Calculated properties

LDA gives O-site N (4-fold site) in ordered In0.5Al1.5O3 in No. 146 (x_N = 16.7%) a calculated largest spacing between adjacent energy levels near the Fermi level of 2.611 eV and a calculated HOMO-LUMO gap of 0.000 eV.
LDA gives a two-dimensional (2D) nanosheet of SnVS4 in No. 10 (2L) (remark: doubtful: the cells may differ in a second way, such as a distortion that only some of them made, so their differences needn't come from the stated change) a density of states within about 0.2 eV of the Fermi energy of 0.417 states/eV per atom, a DOS spin polarization near EF of 47.79 % and a largest on-site spin moment of 0.653 μ_B.